formula, space group, case, method, remark, defect formation energy at mid-gap [eV]
baghdadite (Ca3ZrSi2O9), -, "cobalt-for-zirconium substitution (Co_Zr), in the growth that favours it most", r2SCAN with HSE06 band edges, -, 0.83
CuAuGa2O4, "P-6m2, hexagonal", "barium-for-gold substitution (Ba_Au), in the growth that favours it most", r2SCAN with HSE06 band edges, further charges may be stable, 2.42
Ba2ZnSi2O7, "C2/c, monoclinic", "lanthanum-for-barium substitution (La_Ba), in the growth that favours it most", r2SCAN with HSE06 band edges, further charges may be stable, 0.00
BaAl2Sb2O7, R32, "La on Ba's site, in the growth that favours it most", r2SCAN with HSE06 band edges, further charges may be stable, 1.50
zinc hexafluorotitanate, "R-3, rhombohedral", "aluminum-for-titanium substitution (Al_Ti), in the growth that favours it most", r2SCAN with HSE06 band edges, further charges may be stable, 0.42
Zn4P6ON12, I-43m, "N on O's site, in equilibrium with the phases into which the crystal would decompose", r2SCAN with HSE06 band edges, further charges may be stable, 0.63
SrCaNF, R3m, "O on F's site, in the growth that favours it most", r2SCAN with HSE06 band edges, further charges may be stable, 0.44
Bi2PdZrO6, C2, "Nb on Zr's site, in the growth that favours it most", r2SCAN with HSE06 band edges, further charges may be stable, -0.01
Ca3Ga2N4, C2/c, "Mg on Ga's site, in the growth that favours it most", r2SCAN with HSE06 band edges, -, 0.25
BaBi2O4, C2/m, "Ba on Bi's site, site 4i at 0.1 0 0.81, in the growth that favours it most", r2SCAN+rVV10 with HSE06 band edges, further charges may be stable, 1.33
Zr2ON2, "P1, triclinic", "fluorine-for-oxygen substitution (F_O), site 1a at 0.02 0.75 0.03, in the growth that favours it most", r2SCAN with HSE06 band edges, -, -0.05
anti-Ruddlesden–Popper Ca4Bi2O, -, "fluorine-for-oxygen substitution (F_O), in the growth that favours it most", r2SCAN+rVV10 with HSE06 band edges, further charges may be stable, -0.17
Sn7GeO16, Immm, "interstitial Ge, in the growth that favours it most", r2SCAN with HSE06 band edges, further charges may be stable, -1.36
BaHf2O5, "C2/m, monoclinic", "niobium-for-hafnium substitution (Nb_Hf), site 4i at 0.46 0 0.29, in the growth that favours it most", r2SCAN with HSE06 band edges, -, -0.88
AlV3O9, "C2/c, monoclinic", "silicon-for-aluminum substitution (Si_Al), in the growth that favours it most", r2SCAN with HSE06 band edges, further charges may be stable, 0.11
anosovite-type tantalum(V) nitride, -, "sulfur-for-nitrogen substitution (S_N), site 8f at 0 0.05 0.12, in equilibrium with the phases into which the crystal would decompose", r2SCAN with HSE06 band edges, further charges may be stable, 0.65
C3H12NNaO8P2, "P-1, triclinic", "chlorine-for-oxygen substitution (Cl_O), site 2i at 0.36 0.3 0.97, in equilibrium with the phases into which the crystal would decompose", r2SCAN+rVV10 with HSE06 band edges, -, 0.98
calcio-olivine (C2S), -, "chlorine-for-oxygen substitution (Cl_O), site 8d at 0.16 0.56 0.3, in the growth that favours it most", r2SCAN with HSE06 band edges, -, 0.87
rubidium tungstate, "C2/m, monoclinic", "fluorine-for-oxygen substitution (F_O), site 4i at 0.41 0 0.65, in the growth that favours it most", r2SCAN with HSE06 band edges, -, 0.69
cubic Zn2Ti3O8, -, "chlorine-for-oxygen substitution (Cl_O), site 24e at 0.11 0.14 0.39, in the growth that favours it most", r2SCAN with HSE06 band edges, further charges may be stable, -0.09
La3ONS2, C2/m, "N on S's site, site 4i at 0.21 0 0.16, in the growth that favours it most", r2SCAN with HSE06 band edges, -, 1.51
K3Cd2SbO6, C2/m, "K on Cd's site, in the growth that favours it most", r2SCAN with HSE06 band edges, further charges may be stable, 0.73
MgAl2SiN4, "I-42m, tetragonal", "titanium-for-aluminum substitution (Ti_Al), in the growth that favours it most", r2SCAN with HSE06 band edges, further charges may be stable, 0.52
burpalite (Na2CaZrSi2O7F2), -, "nitrogen-for-oxygen substitution (N_O), site 4e at 0.13 0.65 0.84, in the growth that favours it most", r2SCAN with HSE06 band edges, -, 1.55
tricadmium silicate, "P4/nmm, tetragonal", "oxygen vacancy (V_O), site 2c at 0.25 0.25 0.89, in the growth that favours it most", r2SCAN with HSE06 band edges, further charges may be stable, -1.20
Ga3O3(PO4), "R3m, rhombohedral", "aluminum-for-gallium substitution (Al_Ga), in the growth that favours it most", r2SCAN with HSE06 band edges, -, 0.25
AgZn2InTe4, I-42m, "Mn on Zn's site, in the growth that favours it most", r2SCAN+rVV10 with HSE06 band edges, -, 0.05
Hf3O3N2, Cmcm, "Er on Hf's site, site 4c at 0 0.19 0.25, in the growth that favours it most", r2SCAN with HSE06 band edges, further charges may be stable, 0.91
Mg6TiO8, Fm-3m, "Al on Ti's site, in the growth that favours it most", r2SCAN with HSE06 band edges, further charges may be stable, 0.06
BaAgScSe3, "P2_1/m, monoclinic", "manganese-for-scandium substitution (Mn_Sc), in the growth that favours it most", r2SCAN+rVV10 with HSE06 band edges, -, 0.19
Ba2Sn3O8, "C2/m, monoclinic", "lanthanum-for-barium substitution (La_Ba), in the growth that favours it most", r2SCAN with HSE06 band edges, further charges may be stable, -0.66
zinc thiogallate, "P-42m, tetragonal", "native gallium interstitial (Ga_i), in the growth that favours it most", r2SCAN with HSE06 band edges, further charges may be stable, 1.16